Ga2SeS, neutral Ga vacancy (next to 1 Ga, 1 S and 2 Se) in a sheet, 36-atom cell | PBE (remark: doubtful) | E_vac − EF: 5.8 eV
ordered Sc0.8Al0.2N(100) (C2/m), 18.0 Å film | PBEsol | E_vac − EF: 3.2 eV
hcp Os(10-10), 7.1 Å film | r2SCAN | E_vac − EF: 5.2 eV; vs measured: work function 5.34 eV (single crystal, (10-10) face)
C54 TiSi2 (Fddd), (001) surface, 6.4 Å film | PBEsol | E_vac − EF: 3.8 eV; vs measured: TiSi2 (Fddd): work function 3.95 eV